DFT results

a-Si₃N₄ with 4.3 NH₂/nm² and 4.3 NH/nm², reaction N-H* + SiH3(NSi2H6) → N-SiH3* + disilazane, 1.16 nm² of surface per supercell by r²SCAN+rVV10 (remark: its edge-sharing tetrahedra may be unusually reactive; one patch of a glass that a learned potential made; the slab has a lower form) → interatomic distance across the newly formed Si–N bond in the relaxed product 1.70 Å